## SnSr3I8 (P3m1)
rev-vdW-DF2 results
heat of formation: -1.7 eV per atom

## ordered CaHf0.5Zr0.5O3 (P4/mmm)
r²SCAN results
heat of formation: -3.4 eV per atom

## tantalum pentoxide (Pmm2)
GGA-PBEsol results
remark: doubtful: it includes the strain energy of another functional's geometry
heat of formation: -3.0 eV per atom
expt.: Ta2O5 (phase not stated): formation enthalpy -2100 kJ/mol (298 K)

## NiIr3Si4 (R3)
GGA-PBEsol results
heat of formation: -0.6 eV per atom

## CdZnPBr (Cm)
LDA results
remark: doubtful: it includes the strain energy of another functional's geometry
heat of formation: -0.3 eV per atom

## PtWSe2Te2 (P3m1)
GGA-PBE results
remark: doubtful: it includes the strain energy of another functional's geometry
heat of formation: -0.2 eV per atom

## rock-salt InAs (Fm-3m)
GGA-PBE results
heat of formation: 0.0 eV per atom
expt.: InAs (F-43m): formation enthalpy -58.6 kJ/mol (298 K)

## tantalum diselenide, 2D form
optB88-vdW results
heat of formation: -0.7 eV per atom